Simulation summary

[SevenNet-0 (machine-learned potential)] Ca2H3PO6 [P-62m]: lowest optical phonon frequency at Γ (imaginary shown as negative) = 98.45 cm-1
[CHGNet 0.3.0 (machine-learned potential)] WSeTe, 2D sheet, +2.25% uniaxial strain along the shortest lattice vector: lowest optical phonon frequency at Γ (imaginary shown as negative) = 93.34 cm-1
[PET-OMat-S (machine-learned potential)] HfV3O8 [No. 12]: lowest optical phonon frequency at Γ (imaginary shown as negative) = 23.00 cm-1
[PET-OMat-S (machine-learned potential)] Ti2NbN3 [No. 164]: lowest optical phonon frequency at Γ (imaginary shown as negative) = 129.6 cm-1
[DFT (PBEsol)] CaSrTi2O6 [No. 38]: lowest optical phonon frequency at Γ (imaginary shown as negative) = -36.57 cm-1, orientationally averaged electronic relative permittivity ε_r,∞ = 5.947, n_avg (long-wavelength limit, mean over directions) = 2.439
[r2SCAN+rVV10] ordered MoSe0.5Te1.5 [No. 156], under uniaxial strain of +2% in the [11-20] direction: lowest optical phonon frequency at Γ (imaginary shown as negative) = 23.40 cm-1
[DFT-LDA] TiO2 [No. 136], in the unit cell of GeO2: lowest optical phonon frequency at Γ (imaginary shown as negative) = -94.88 cm-1, orientationally averaged electronic relative permittivity ε_r,∞ = 7.940, n_avg (long-wavelength limit, mean over directions) = 2.818; vs experiment: unstrained TiO2 (rutile, P42/mnm): electronic permittivity = 7.3 (square of refractive index), refractive index = 2.75 (visible light)
[DFT (PBE)] WS2, 2D sheet, under an in-plane biaxial strain of +1.5%: lowest optical phonon frequency at Γ (imaginary shown as negative) = 284.4 cm-1
[PET-OMat-S (machine-learned potential)] Ga4Al4N7As [No. 8]: lowest optical phonon frequency at Γ (imaginary shown as negative) = 83.57 cm-1
[DFT (PBE)] ZrTiPd2Sn2 [P-4m2], at 2 GPa: lowest optical phonon frequency at Γ (imaginary shown as negative) = 95.16 cm-1
[DFT (PBE)] ScNbO4 [Cmmm]: lowest optical phonon frequency at Γ (imaginary shown as negative) = -132.6 cm-1
[SevenNet-0 (machine-learned potential)] RuRhAl [No. 47]: lowest optical phonon frequency at Γ (imaginary shown as negative) = -136.8 cm-1
[MACE-MPA-0 (machine-learned potential)] Li3YBr6 [No. 225]: lowest optical phonon frequency at Γ (imaginary shown as negative) = -189.3 cm-1
[DFT (PBE)] NaTl-type LiIn: lowest optical phonon frequency at Γ (imaginary shown as negative) = 122.8 cm-1
[MACE-MPA-0 (machine-learned potential)] CuAl5 [No. 164], under uniaxial strain of -1.5% in the [0001] direction: lowest optical phonon frequency at Γ (imaginary shown as negative) = 18.19 cm-1
[DFT (PBEsol)] SnPbSi6 [No. 160], in the unit cell of SnGeSi6: lowest optical phonon frequency at Γ (imaginary shown as negative) = 38.32 cm-1